Compound  Symmetry  System  Method  Remark  Isotropic hyperfine coupling constant a_iso for ¹¹⁵In [MHz]  ¹¹⁵In dipolar hyperfine coupling T (A∥ = A_iso + 2T) [MHz]
zinc-blende InP  F-43m  N on P's site next to O on P's site, charge 0, spin 1/2, about Cs symmetry, nucleus: In with 1 N at 2.23 Å and 3 P at 2.58 to 2.59 Å, 3.72 Å from the atom with the most spin  HSE06 hybrid DFT  the isotropic part lacks core polarization  173  8.35
bixbyite indium(III) oxide  Ia3̄  N–Mg complex (N_O–Mg_In), charge +1, spin 1/2, on the In site with 6 O at a mean 2.19 Å, about C1 symmetry, nucleus: In with 5 O at 2.12 to 2.24 Å and 1 N at 2.29 Å, 2.29 Å from the atom with the most spin  DD-PBE0 on HSE06 geometries  the isotropic part lacks core polarization  -108  2.74
monoclinic IGZO  P2/m  vacancy–W complex (Va_Zn–W_In), Ga and Zn ordered in rows, charge 0, spin 1/2, on the In site with 6 O at a mean 2.19 Å, about C1 symmetry, nucleus: In with 6 O at 2.16 to 2.21 Å, 3.48 Å from the atom with the most spin  PBEsol on HSE06 geometries  sensitive to the k-mesh; rough, as it's sensitive to the k-mesh; the isotropic part lacks core polarization  149  2.07